crystal & system & theory & remark & result \\
\hline
wurtzite-type GaN with yttrium substituted on 8.33% of the cation sites & 0 GPa, Ga44Y4N48 quasirandom supercell, single configuration & GGA-PBEsol & not checked against measurements & a 3.236 angstrom; c-axis lattice constant 5.218 angstrom \\
thermally driven ALD of molybdenum on Mo(321) with [MoCp(η3-C3H5)(CO)2] in the first half-cycle and HCOOH in the second & doses: 10 Pa for 2 s then 100 Pa for 10 s, with 5 s purges & a mean-field microkinetic model on r2SCAN+rVV10//rev-vdW-DF2 (worse than guessing on published processes) & this model missed its lab check; every site acts as a step edge in the model; the precursor already loosens a ligand as it lands; the model has no sink for the precursor's carbon, so any that stays limits growth; saturation is unsure, as dense layers rebuild the surface; self-limited growth & net areal density of Mo atoms added per cycle at 400 °C 2.5 atoms/nm² \\
isolated slab with 8 metal-atom layers built from bulk ferroelectric Pca21 ZrO2 in the (110) orientation & c is the polar axis, 3 O exchanged for 2 N, 1× per 37 Å² on each surface & r2SCAN+rVV10 & not checked against measurements & average bond distance in metal layer 1 counting inward from the surface (mean of top and bottom) 2.078 angstrom; average bond distance in metal layer 2 counting inward from the surface (mean of top and bottom) 2.152 angstrom; average bond distance in metal layer 3 counting inward from the surface (mean of top and bottom) 2.159 angstrom; average bond distance in metal layer 4 counting inward from the surface (mean of top and bottom) 2.139 angstrom \\
amorphous SiO2 with a surface Si-CH3 density of 4.1 nm⁻² & surface C atom (bonded to 3 H, and to C of the adsorbate; 1.6 Å above the adsorbate-free surface's top heavy atom) beside reacted EtCOOH (turned into C4H9O2 (with CH3 from the slab, on Si)), adsorption density 0.69 nm⁻² & r2SCAN ΔSCF on r2SCAN+rVV10 geometries & its lab check passed, but had no case like this; one small patch, and a learned potential made the glass; other products may be lower & C 1s core-electron binding energy (CEBE) from the adsorbate-free substrate's vacuum level on a scale anchored to one measured line 289.92 eV \\
Co on W's site beside a vacancy of Se in free-standing monolayer 2H-WSe2 & - & r2SCAN+rVV10 & such values missed their lab check & (0/+1) thermodynamic transition level above the valence band edge 0.19 eV; (0/+1) thermodynamic transition level below the conduction band edge 1.51 eV; position of the +1/0 defect transition level relative to E_vac -5.15 eV; (-1/0) thermodynamic transition level above the valence band edge 1.11 eV; (-1/0) thermodynamic transition level below the conduction band edge 0.59 eV; position of the 0/-1 defect transition level relative to E_vac -4.24 eV \\
clean RuAl(110) & Al atom (bonded to 3 Cl, and to 2 Ru and Al of the surface) of intact adsorbed AlCl3, adsorption density 1.00 nm⁻² & r2SCAN ΔSCF on r2SCAN+rVV10 geometries & not checked against measurements; at best metastable, as a reacted form is lower & Al 2p3/2 binding energy shift relative to Al bonded to 3 Cl in gas-phase AlCl3, with the work function of the adsorbate-free surface added -3.97 eV; initial-state Al 2p3/2 CLS vs Al bonded to 3 Cl in AlCl3(g), after adding Φ of the adsorbate-free surface -1.15 eV; final-state (FS) term of the Al 2p3/2 CLS (ref. Al bound to 3 Cl in AlCl3 gas, adsorbate-free surface WF added) -2.82 eV \\
atomic carbon incorporated interstitially just below the (110)-oriented Ta surface & areal carbon concentration 1.6 nm⁻², lowest-energy configuration with the atom 2.15–4.3 Å below the surface & rev-vdW-DF2 & - & C height above the topmost atoms of the clean surface -3.37 angstrom; r(C–nearest Ta) 2.06 angstrom; net Bader charge of C -1.80 e \\
a-InGaZnO4 at a low density of 5.53 g/cm³ & In atom (neighbours O at 2.06, 2.07, 2.07 and 2.08 Å; nearest metal In at 3.26 Å; 2.54 Å from the defect) at an O vacancy (charge +1; the missing O was bonded to 4 In; nearest metals In at 2.2 Å, In at 2.3 Å, In at 2.5 Å, In at 2.5 Å and Ga at 3.5 Å) & HSE06 on r2SCAN geometries & a learned potential made the glass; this form is never the stable one in HSE06 & s-orbital spin population in the atom's PAW sphere 0.002 electrons; spin-up minus spin-down p occupancy of the atom's PAW sphere 0.000 electrons; d contribution to the atomic spin moment inside the PAW sphere 0.000 electrons \\
reaction MoO2(NH2)(g) + e⁻ → MoO(NH2)⁺(g) + O(g) + 2e⁻ & - & CCSD(T)//ωB97X-D3(BJ) & not checked against measurements; some of this molecule's thresholds have a large triples correction & 0 K thermochemical limit for the reaction 14.35 eV \\
gas-phase dissociative electron attachment e⁻ + MgEt(NH2) → MgEt⁻ + NH2 & - & PBE0-D3(BJ)//ωB97X-D3(BJ) & not checked against measurements & 0 K thermochemical limit for the reaction 2.55 eV \\
SiGe (F-43m) with Ga on 3.12% of the Si sites (7.3×10²⁰ cm⁻³) & ordered alloy, periodic array of neutral dopants, at the undoped r2SCAN lattice, no spin-orbit coupling & HSE06 on r2SCAN geometries & not checked against measurements & EV − EF (undoped host with the same number of holes in jellium) 0.295 eV \\
(0001) facet of LaF3 & reaction La* + F* + C2H6(g) → La(C2H5)* + HF(g) at a top La atom (originally bonded to 9 F), 1.33 nm² surface cell & ωB97M-V//r2SCAN+rVV10 & not checked against measurements & reaction energy of the ligand's uptake 2.97 eV \\
non-crystalline In–Ga–Zn oxide with [In]:[Ga]:[Zn] = 5:1:6 & Zn atom (bonded to 5 O at 1.99 to 2.10 Å), defect-free, melt-quenched sample 3 & r²SCAN & such values missed their lab check; a learned potential made the glass & zinc-67 quadrupolar coupling C_Q 22.9 MHz; electric-field-gradient (EFG) asymmetry η 0.42 \\
cubic SiC (3C, F-43m) doped with 7.6×10²⁰ cm⁻³ Ga (1.56% of the C sites) & without spin-orbit coupling, periodic arrangement of neutral dopant atoms, undoped bulk r2SCAN cell dimensions & TASK on r2SCAN geometries & not checked against measurements & calculated doping-induced band gap change between the host-like band edges 0.134 eV \\
reaction iPr-dad* → 2 CH3CH(CH3)NCH* on Ni(111) & iPr-dad: 1,4-diisopropyl-1,4-diazabutadiene & RPBE//rev-vdW-DF2 & - & ETS − EIS, with the adsorbed reactant as initial state 0.44 eV; transition-state energy relative to the gas-phase reactant 0.35 eV \\
surface reaction CH3C(C)CH2(ads) → CH2CC(ads) + CH3(ads) on Mo/N-terminated β-Mo2N(001) & - & optB88-vdW//rev-vdW-DF2 & the same calculation in rev-vdW-DF2 missed its lab check & ETS − EIS, with the adsorbed reactant as initial state 0.99 eV \\